Computed values

Cd$_2$SeTe(110) with a VSi$_2$ overlayer; r²SCAN with HSE06 band edges (remark: this method failed a lab check: a barrier's change between two contacts on one III–V crystal; this method failed a lab check: a barrier's change between two nitrides or other such compounds on Si or Ge); electron barrier -0.0342 eV; hole barrier 1.13 eV
MgAl$_2$Se$_4$(0001) [R$\bar{3}$m] grown on ZnO(0001)A [P6$_3$mc]; r²SCAN+rVV10; work of separation 0.819 J/m²; shortest distance across 1.81 Å; interface dipole -0.415 eV
Gd$_2$O$_3$(110) [Ia$\bar{3}$] grown on Si(110) [Fd$\bar{3}$m]; r²SCAN+rVV10; work of separation 2.07 J/m²; shortest distance across 1.70 Å; interface dipole -3.39 eV
Au3Nb on amorphous HfSiO4; r²SCAN with HSE06 band edges (remark: a learned potential made the glass; doubtful); hole barrier 4.08 eV
Zr$_2$Ni(110) [I4/mcm] grown on Al(100) [Fm$\bar{3}$m]; r²SCAN+rVV10; work of separation 3.38 J/m²; shortest distance across 2.79 Å; contact potential -0.861 eV
vertical WTeSe/PtSeTe heterostructure of monolayers; r²SCAN+rVV10; binding energy 15.9 meV/Å²; spacing 3.71 Å; interface dipole 0.0526 eV
P-421m BaTe3(100) on F-43m GaAs(110), fit 4; r²SCAN+rVV10 with HSE06 band edges; valence offset (film less substrate) -0.560 eV; conduction offset (film less substrate) -0.484 eV
interface of In$_{0.125}$Ga$_{0.875}$As$_{0.6875}$P$_{0.3125}$ with GaAs, coherently strained to (001)-oriented GaAs; HSE06 + spin-orbit coupling; electron barrier from the first layer into the second -0.0299 eV; hole barrier from the first layer into the second -0.105 eV; calculated first layer's gap 1.44 eV; calculated second layer's gap 1.30 eV